First-principles data

HSEsol predicts that Al$_{2}$CaHf$_{2}$O$_{12}$Y$_{2}$Zn in I$\bar{4}$2d has a computed minimum vertical gap between the valence and conduction bands of 6.08 eV, a crystal density of 6.16 g/cm3 and an energy relative to competing phases of 16 meV/atom.
DFT-r2SCAN predicts that the (001) B$_{3}$Mn$_{6}$Mo$_{2}$Si$_{2}$ surface in Pmmn (remark: on the Mn side of (001), next to Mn and Mo) has a kinetic barrier to dissociation of surface-bound N$_{2}$ with the r2SCAN meta-GGA of 0.65 eV and an E$_{ads}$(dissociated N$_{2}$, adjacent fragments, r2SCAN) of -2.71 eV.